Computed values

We ran r²SCAN+rVV10 on rescaled PBEsol geometries on the Mo solute atom at the (110) surface of cubic W [Im-3m, cubic] (unreconstructed, with the step along [1-11], on the vicinal (5 4 -1) surface with terraces 11.6 Å wide, one Mo per 8.2 Å of step, with Mo in place of a top-layer W atom in the terrace's middle) and found that its Mo site moment, m(Mo) is 0.0 μ_B.
We ran r²SCAN on the Mo_Cu–Mo_Cu defect pair in cubic Cu [Fm-3m, cubic] (108-site supercell, 4.41 Å apart, on lattice sites 4.37 Å apart, sharing 2 host neighbours) and found that its Mo site moment, m(Mo) is 0.00 μ_B.